At the B3LYP-D4/C-PCM with no outer waters level, [GaF₆]³⁻(aq) (octahedral, singlet) shows a bond length from Ga to F of 1.945 Å.